DFT results

Ba$_{3}$OS$_{2}$ [P-3m1] / r²SCAN+rVV10 shifted to the HSE06 gap / zero-frequency electronic refractive index 2.09 / high-frequency relative permittivity 4.36 / index of refraction n for 589 nm light 2.18 / birefringence in the long-wavelength limit 0.029 / optical birefringence at 589 nm 0.031 / V$_{d}$ 15
LiBaNb$_{2}$O$_{6}$F [I-4m2] / r²SCAN shifted to the HSE06 gap / zero-frequency electronic refractive index 1.97 / high-frequency relative permittivity 3.88 / index of refraction n for 589 nm light 2.02 / birefringence in the long-wavelength limit 0.021 / optical birefringence at 589 nm 0.042 / V$_{d}$ 27
Cr$_{2}$TcAsO$_{6}$ [P1] / r²SCAN+U shifted to the HSE06 gap / zero-frequency electronic refractive index 2.53 / high-frequency relative permittivity 6.38 / index of refraction n for 589 nm light 3.01 / birefringence in the long-wavelength limit 0.200 / optical birefringence at 589 nm 0.529 / photon energy at which the direct absorption coefficient reaches 1 μm⁻¹ 2.04 eV
Cd$_{3}$BeS$_{4}$ [I-42m] / r²SCAN shifted to the HSE06 gap / zero-frequency electronic refractive index 2.30 / high-frequency relative permittivity 5.28 / index of refraction n for 589 nm light 2.42 / birefringence in the long-wavelength limit 0.014 / optical birefringence at 589 nm 0.020 / photon energy at which the direct absorption coefficient reaches 1 μm⁻¹ 2.74 eV
InBr$_{3}$ [C2/m] / r²SCAN+rVV10 shifted to the HSE06 gap / zero-frequency electronic refractive index 2.00 / high-frequency relative permittivity 4.00 / index of refraction n for 589 nm light 2.06 / birefringence in the long-wavelength limit 0.025 / optical birefringence at 589 nm 0.028 / V$_{d}$ 21
LiCrO2 [Fd-3m] / r²SCAN+U shifted to the HSE06 gap / zero-frequency electronic refractive index 2.02 / high-frequency relative permittivity 4.08 / index of refraction n for 589 nm light 2.06 / V$_{d}$ 36 / photon energy at which the direct absorption coefficient reaches 1 μm⁻¹ 5.18 eV / calculated energy difference ΔE (absorption onset minus band gap) 0.22 eV
Cs2ZnRu(CN)6 [Fm-3m] / r²SCAN shifted to the HSE06 gap / zero-frequency electronic refractive index 1.77 / high-frequency relative permittivity 3.15 / index of refraction n for 589 nm light 1.81 / V$_{d}$ 34 / photon energy at which the direct absorption coefficient reaches 1 μm⁻¹ 6.09 eV / calculated energy difference ΔE (absorption onset minus band gap) 0.29 eV
Ga$_{2}$Te$_{3}$ [C2/m] / r²SCAN+rVV10 shifted to the HSE06 gap / zero-frequency electronic refractive index 3.28 / high-frequency relative permittivity 10.8 / index of refraction n for 589 nm light 3.73 / birefringence in the long-wavelength limit 0.576 / optical birefringence at 589 nm 0.828 / photon energy at which the direct absorption coefficient reaches 1 μm⁻¹ 0.89 eV
AsP3 [Pm] / r²SCAN+rVV10 shifted to the HSE06 gap / zero-frequency electronic refractive index 3.51 / high-frequency relative permittivity 12.3 / index of refraction n for 589 nm light 3.68 / birefringence in the long-wavelength limit 0.662 / optical birefringence at 589 nm 0.632 / photon energy at which the direct absorption coefficient reaches 1 μm⁻¹ 0.79 eV
TlCo$_{2}$O$_{4}$ [P2/m] / r²SCAN+U shifted to the HSE06 gap / zero-frequency electronic refractive index 3.00 / high-frequency relative permittivity 9.03 / index of refraction n for 589 nm light 3.59 / birefringence in the long-wavelength limit 1.082 / optical birefringence at 589 nm 0.747 / photon energy at which the direct absorption coefficient reaches 1 μm⁻¹ 1.63 eV
KMgInBr$_{6}$ [P-31c] / r²SCAN+rVV10 shifted to the HSE06 gap / zero-frequency electronic refractive index 1.81 / high-frequency relative permittivity 3.28 / index of refraction n for 589 nm light 1.85 / birefringence in the long-wavelength limit 0.026 / optical birefringence at 589 nm 0.032 / V$_{d}$ 26
CH5ClN6 [P21/c] / r²SCAN+rVV10 shifted to the HSE06 gap / zero-frequency electronic refractive index 1.68 / high-frequency relative permittivity 2.83 / index of refraction n for 589 nm light 1.70 / birefringence in the long-wavelength limit 0.122 / optical birefringence at 589 nm 0.126 / V$_{d}$ 44